crystal; space group; case; functional; 600 K Seebeck coefficient when doped to 1e+18 carriers per cubic centimeter [uV/K]; 600 K Seebeck coefficient when doped to 1e+19 carriers per cubic centimeter [uV/K]; 600 K Seebeck coefficient when doped to 1e+20 carriers per cubic centimeter [uV/K]; 600 K Seebeck coefficient when doped to 1e+21 carriers per cubic centimeter [uV/K]
YAg3P2S8; C2/c; p-type conduction; HSE06 with spin–orbit coupling; 736; 537; 339; 144